Computed values

Formula  Symmetry  System  Theory  Semilocal ionisation energy [eV]  Semilocal electron affinity [eV]
Ag2CdGeTe2Se2  C2  (100) surface  r²SCAN+rVV10  4.93  4.55